First-principles data

With transition-state theory on r2SCAN+rVV10, we obtain for Mo(CO)6 adsorbed on a full inhibitor layer of methanethiol (bound by MeSH → CH3S* + ½ H2; 6.2 per nm²), less one molecule per cell, on pristine TiN(100) (A = 1.78 nm², P = 10 Pa) (remark: not checked against measurements; with estimated vibrations) a lg θeq for molecular adsorption at 250 °C, with no reactions considered of -9.7.